compound	symmetry	system	theory	remark	substitutional energy [eV]
SnGeSi	P3m1, no. 156	point defect Tl_{Sn} (next to 4 Ge), 1 of 8 replaced	PET-OMAD-S (machine-learned potential)	-	0.82
B2 CoFe	Pm-3m, no. 221	point defect B_{Co}, 1 of 16 replaced	GGA-PBEsol	doubtful	1.05
lautite (CuAsS)	Pnma	Te substituting for S, 1 in 8	GGA-PBE	-	0.64
In2Ga2AlAs5	Cm	Cd substituting for In (site 1 of 2), 1 in 6	PET-MAD-S 1.6 (machine-learned potential)	-	0.75
CuPt-ordered In0.5Ga0.5Sb	-	point defect Sn_{In}, 1 of 7 replaced	GGA-PBEsol	doubtful	0.28
InGaO3	P63/mmc	N substituting for O (3-fold site), 1 in 18	MACE-MPA-0 (machine-learned potential)	-	4.06
ordered Si0.75Ge0.25O2	P1, no. 1	point defect Al_{Si} (site 1 of 3), 1 of 6 replaced	MACE-MPA-0 (machine-learned potential)	-	1.44
ordered Hf0.5Zr0.5Se2	P-3m1, no. 164	point defect Cl_{Se} (site 4 of 4), 1 of 24 replaced	LDA	doubtful: it includes the strain energy of another functional's geometry	-0.76
WMo2C3	P-6m2	Cr substituting for Mo, 1 in 8	MACE-MPA-0 (machine-learned potential)	-	0.66
stannite Cu2HgSiTe4	-	point defect B_{Si}, 1 of 4 replaced	GGA-PBEsol	-	1.01
In3GaSe3S	P3m1, no. 156	point defect Pb_{In} (site 1 of 3), +3% biaxial strain in the (0001) plane (indexed on the ordered cell), 1 in 12	PBE+D3	doubtful: it includes the strain energy of another functional's geometry	1.17
triclinic Mn4Al11	-	point defect Ge_{Al} (site 3 of 6), 1 of 22 replaced	r²SCAN	doubtful: it includes the strain energy of another functional's geometry	0.53
FePd (iron palladium)	R-3m, no. 166	point defect Mn_{Fe}, 1 of 16 replaced	GGA-PBE	-	0.00
Sc2InN3	Immm, no. 71	point defect O_{N} (site 1 of 2), 1 of 15 replaced	GGA-PBEsol	-	-2.39
CoNi3Si8	Cmmm, no. 65	point defect Cu_{Ni} (site 1 of 2), 1 of 6 replaced	GGA-PBEsol	-	1.99
SnCdSe2	P4/mmm	In substituting for Cd, 1 in 8	r²SCAN	-	0.09
TaWMoN3	P3m1, no. 156	point defect Hf_{W}, 1 of 4 replaced	GGA-PBE	doubtful: it includes the strain energy of another functional's geometry	-3.61
HfSiC2	R3m	Ga substituting for Si, 1 in 7	GGA-PBEsol	-	1.63
6R-CaSi2	R-3m	Cd substituting for Ca, 1 in 8	r²SCAN	-	2.29
PbSiC2	P3m1, no. 156	point defect Al_{Si} (site 2 of 3), 1 of 9 replaced	GGA-PBE	doubtful: it includes the strain energy of another functional's geometry	-0.01
Ga3AsSb2	I-4m2, no. 119	point defect Sn_{As}, 1 of 5 replaced	LDA	doubtful: it includes the strain energy of another functional's geometry	0.80
demicheleite-(I) (bismuth sulfide iodide)	-	point defect P_{S}, 1 of 8 replaced	PBE+D3	doubtful: it includes the strain energy of another functional's geometry	2.08
Zn2GaAl3O8	R-3m, no. 166	point defect Cu_{Zn}, 1 of 4 replaced	SevenNet-l3i5 (machine-learned potential)	-	2.60
NaFeO2 (sodium ferrite)	C2/m, no. 12	point defect Ca_{Na}, 1 of 8 replaced	GGA-PBE	-	-2.33